Calculated properties

DFT-PBEsol predicts that NbNi3 (space group Pmmn) has a logarithmic mean energy of the phonons that couple of 20.4 meV and a product of λ and the phonons' mean square energy of 139 meV².